crystal  symmetry  theory  compression modulus [GPa]
Ag2HgSSnTe3  Cm  DFT (LDA)  51